{"compound": "initially clean MgO(100) with 17.0 adsorbed HF molecules per nm²", "system": "removal of one surface atom as H2O(g), 1.41 nm² surface cell", "method": "r²SCAN+rVV10", "remark": "not checked against measurements; a rebuilt layer, which a real surface needn't reach; an upper bound", "ΔE_removal at the most favorable site found, with any ligands drawn from the surface [eV]": 1.05}
{"compound": "O-covered Al(111) at a coverage of 1.2 O atoms/nm², starting from the clean surface", "system": "removal of one surface atom as AlO(g), 0.83 nm² surface cell", "method": "r²SCAN+rVV10", "remark": "not checked against measurements; an upper bound", "ΔE_removal at the most favorable site found, with any ligands drawn from the surface [eV]": 6.30}
{"compound": "pre-fluorinated monoclinic HfO2(-111) (rearranged, F-bearing) that has lost 1.5 O/nm² and gained 2 F in place of each lost atom", "system": "removal of one surface atom as HfF4(g), 1.31 nm² surface cell", "method": "r²SCAN+rVV10", "remark": "not checked against measurements; a rebuilt layer, which a real surface needn't reach; an upper bound", "ΔE_removal at the most favorable site found, with any ligands drawn from the surface [eV]": 2.74}
{"compound": "HF-modified wurtzite ZnO(10-10) (4.5 molecules/nm² adsorbed on the clean surface)", "system": "removal of one surface atom as ZnF2(g), 1.34 nm² surface cell", "method": "r²SCAN+rVV10", "remark": "not checked against measurements; a rebuilt layer, which a real surface needn't reach; an upper bound", "ΔE_removal at the most favorable site found, with any ligands drawn from the surface [eV]": 4.76}
{"compound": "initially bare Ge(100), with buckled dimers (p(2×2)), after adsorbing 4.7 HBr per nm²", "system": "removal of one surface atom as GeBr4(g), 1.28 nm² cell", "method": "HSE06//r²SCAN+rVV10", "remark": "not checked against measurements; a rebuilt layer, which a real surface needn't reach; an upper bound", "ΔE_removal at the most favorable site found, with any ligands drawn from the surface [eV]": 3.34}
{"compound": "Si0.5Ge0.5(100)-(2×1) precovered with 1 ML H (one per dimer atom), after adsorptive uptake of 3.3 O/nm²", "system": "removal of one surface atom as GeO(g), 1.23 nm² surface cell", "method": "r²SCAN+rVV10", "remark": "not checked against measurements; a rebuilt layer, which a real surface needn't reach; an upper bound; one random arrangement of the alloy", "ΔE_removal at the most favorable site found, with any ligands drawn from the surface [eV]": 5.26}
{"compound": "I-covered Cu(100) at a coverage of 7.9 I atoms/nm², starting from the clean surface", "system": "removal of one surface atom as Cu(g), 1.01 nm² surface cell", "method": "rev-vdW-DF2//r²SCAN+rVV10", "remark": "not checked against measurements; a rebuilt layer, which a real surface needn't reach; an upper bound", "ΔE_removal at the most favorable site found, with any ligands drawn from the surface [eV]": 3.60}
{"compound": "initially bare Mo(100), after adsorbing 2.5 Cl per nm²", "system": "removal of one surface atom as Mo(g), 0.79 nm² cell", "method": "rev-vdW-DF2//r²SCAN+rVV10", "remark": "not checked against measurements; an upper bound; r2SCAN+rVV10's magnetism here may be an artefact", "ΔE_removal at the most favorable site found, with any ligands drawn from the surface [eV]": 7.12}
{"compound": "rearranged, otherwise clean β-Ga2O3(010) slab with HF adsorbed at an areal density of 7.3 nm⁻²", "system": "removal of one surface atom as H2O(g), 1.37 nm² surface cell", "method": "rev-vdW-DF2//r²SCAN+rVV10", "remark": "not checked against measurements; a rebuilt layer, which a real surface needn't reach; an upper bound", "ΔE_removal at the most favorable site found, with any ligands drawn from the surface [eV]": 1.50}
{"compound": "initially bare amorphous InGaZnO4, after replacing 6.0 O per nm² by 2 Br each", "system": "removal of one surface atom as InBr3(g), 1.16 nm² cell", "method": "rev-vdW-DF2//r²SCAN+rVV10", "remark": "not checked against measurements; a rebuilt layer, which a real surface needn't reach; an upper bound; one patch of a glass that a learned potential made", "ΔE_removal at the most favorable site found, with any ligands drawn from the surface [eV]": 2.93}
{"compound": "F-covered Ru(0001) at a coverage of 23.8 F atoms/nm², starting from the clean surface", "system": "removal of one surface atom as RuF2(g), 0.76 nm² surface cell", "method": "r²SCAN+rVV10", "remark": "not checked against measurements; a rebuilt layer, which a real surface needn't reach; an upper bound", "ΔE_removal at the most favorable site found, with any ligands drawn from the surface [eV]": 3.85}
{"compound": "initially uncovered monoclinic-phase ZrO2 (-111) facet following adsorption of 5.3 HF per square nanometre", "system": "removal of one surface atom as H2O(g), 1.33 nm² surface cell", "method": "rev-vdW-DF2//r²SCAN+rVV10", "remark": "not checked against measurements; a rebuilt layer, which a real surface needn't reach; an upper bound", "ΔE_removal at the most favorable site found, with any ligands drawn from the surface [eV]": 1.16}
{"compound": "H-adsorbed Si(100) (θ = 5.1 H/nm², clean starting surface: p(2×2), buckled dimers)", "system": "removal of one surface atom as SiH(g), 1.18 nm² surface cell", "method": "rev-vdW-DF2//r²SCAN+rVV10", "remark": "not checked against measurements; an upper bound", "ΔE_removal at the most favorable site found, with any ligands drawn from the surface [eV]": 6.31}
{"compound": "previously adsorbate-free (110) face of rutile-structure TiO2 loaded with 3.5 HBr per square nanometer", "system": "removal of one surface atom as H2O(g), 1.15 nm² surface cell", "method": "r²SCAN+rVV10", "remark": "not checked against measurements; an upper bound; sensitive to the slab's thickness", "ΔE_removal at the most favorable site found, with any ligands drawn from the surface [eV]": 2.38}
{"compound": "1L MoS2, adsorbed oxygen at an areal density of 8.6 atoms/nm²", "system": "removal of one surface atom as SO2(g), 1.40 nm² surface cell", "method": "HSE06//r²SCAN+rVV10", "remark": "not checked against measurements; a rebuilt layer, which a real surface needn't reach; an upper bound", "ΔE_removal at the most favorable site found, with any ligands drawn from the surface [eV]": 0.09}
{"compound": "InP(110) + 4.1 H/nm² (adsorbed on the bare surface)", "system": "removal of one surface atom as PH3(g), 1.47 nm² surface cell", "method": "r²SCAN+rVV10", "remark": "not checked against measurements; an upper bound", "ΔE_removal at the most favorable site found, with any ligands drawn from the surface [eV]": 1.54}